TmSmO₃ [Pnma]; GGA-PBEsol; Hubbard-I f-to-conduction-band excitation energy 7.3 eV